{"formula": "NbVCN", "sg": "Pmm2", "xc": "PET-OMat-S (machine-learned potential)", "wavenumber of the lowest-lying optical phonon at the Brillouin zone centre (negative if imaginary) [1/cm]": 216.7}
{"formula": "Y3TlZnP4", "sg": "P-43m", "case": "+1.6% biaxial strain in the (001) plane", "xc": "GGA-PBE", "wavenumber of the lowest-lying optical phonon at the Brillouin zone centre (negative if imaginary) [1/cm]": 48.77, "average ε∞": 8.319}
{"formula": "ordered Ge0.125Si0.875", "sg": "Pm", "xc": "DFT-LDA", "wavenumber of the lowest-lying optical phonon at the Brillouin zone centre (negative if imaginary) [1/cm]": 82.81}
{"formula": "2H-ScCuO2", "sg": "P63/mmc", "case": "+1.6% biaxial strain in the (0001) plane, other dimensions held", "xc": "GGA-PBE", "wavenumber of the lowest-lying optical phonon at the Brillouin zone centre (negative if imaginary) [1/cm]": 54.53, "average ε∞": 5.794}
{"formula": "KNaTa2Se6", "sg": "P4/mmm", "xc": "GGA-PBEsol", "wavenumber of the lowest-lying optical phonon at the Brillouin zone centre (negative if imaginary) [1/cm]": -36.90}
{"formula": "AlBNAs", "sg": "P-6m2", "xc": "PBE+D3(BJ)", "wavenumber of the lowest-lying optical phonon at the Brillouin zone centre (negative if imaginary) [1/cm]": -138.2}
{"formula": "AlB2N2P", "sg": "Cm", "case": "-1.5% uniaxial strain along [001], other dimensions held", "xc": "PBE+D3(BJ)", "wavenumber of the lowest-lying optical phonon at the Brillouin zone centre (negative if imaginary) [1/cm]": 170.9, "average ε∞": 5.933, "direction-averaged n(0)": 2.436}
{"formula": "TaCoW2", "sg": "F-43m", "xc": "GGA-PBEsol", "remark": "not the ground state", "wavenumber of the lowest-lying optical phonon at the Brillouin zone centre (negative if imaginary) [1/cm]": 143.6}